DFT results

Crystal, Space group, Functional, Result
monoclinic PtIn3Ga, No. 12, r2SCAN, shortest Pt–Ga distance 2.50 Å; shortest Pt–In distance 2.75 Å
hexagonal RuSn6Bi2, No. 189, r2SCAN+rVV10, shortest Ru–Sn distance 2.79 Å; shortest Sn–Bi distance 3.21 Å